When K₂MnO₁₁U₃ (No. 167) is calculated with hybrid DFT (HSE06), the theoretical energy band gap is 3.1 eV. We ran DFT (r2SCAN) on CaCuGe2O6 (P21/c) and found that its pressure coefficient of the band gap dE_g/dP is 15.9 meV/GPa, its theoretical dE_g/d ln V is -1.70 eV, its theoretical volume deformation potential of the minimum direct band gap is -1.68 eV, its volume dependence of the magnetic moment, ∂ln m/∂ln V is -0.09 and its inverse volume compressibility is 107 GPa. When Ca6MnN5 (P63/mcm) is calculated with DFT (r2SCAN), the occupation n_3d per Mn atom is 5.4, the occupied Mn 3d band center relative to the valence band maximum is -2.46 eV, the occupation n_2p per N atom is 4.7 and the occupied N 2p band center relative to the valence band maximum is -2.12 eV. When Ca₃Pd₄Sr₃ (No. 38) is calculated with DFT (r2SCAN), the occupation n_4d per Pd atom is 9.7 and the centroid of the occupied Pd 4d PDOS (E_F = 0) is -2.61 eV.